Computed values

vapor-phase conversion of Pt(CH$_{3}$)F$_{5}$ and Al(CH$_{3}$)$_{3}$ into Pt(CH$_{3}$)$_{2}$F$_{4}$ and Al(CH$_{3}$)$_{2}$F by exchange of ligands; transition-state theory with Eckart tunneling on r2SCAN-D4//ωB97X-D3(BJ) (remark: not checked against measurements; in ωB97M-V at 300 °C it's limited by collisions, so only an upper bound; a species has a lower, rearranged form; a lower saddle may exist; needs a change of spin, so may be far slower; overstated, as the saddle lies below the reactants; the pair may be trapped as a complex; a path in another spin may be far faster; strong spin-orbit coupling is left out; a species is a high-lying triplet, not what would really form); log10 of the high-pressure-limit rate constant (cm³ molecule⁻¹ s⁻¹) for the triplet pathway at 100 °C: -9.5; log10 of the high-pressure-limit rate constant (cm³ molecule⁻¹ s⁻¹) for the triplet pathway at 200 °C: -9.5; log10 of the high-pressure-limit rate constant (cm³ molecule⁻¹ s⁻¹) for the triplet pathway at 300 °C: -9.4; log10 of the high-pressure-limit rate constant (cm³ molecule⁻¹ s⁻¹) for the triplet pathway at 400 °C: -9.4
amorphous 1:4:1 indium-gallium-zinc oxide, O atom (bonded to 1 In, 1 Ga and 1 Zn; to 1 In, 2 Ga and 1 Zn without the defect; 3.73 Å from the defect) at an O vacancy holding two H (charge 0; as two H on metals; the missing O was bonded to 2 Ga and 1 Zn; nearest metals Ga at 1.8 Å, Ga at 2.4 Å, Zn at 2.6 Å, Ga at 3.0 Å and Ga at 3.6 Å); HSE06 on r2SCAN geometries (remark: such values missed their lab check; a learned potential made the glass; includes a lasting rearrangement of the glass); C_Q (e²qQ/h) of ¹⁷O: 3.74 MHz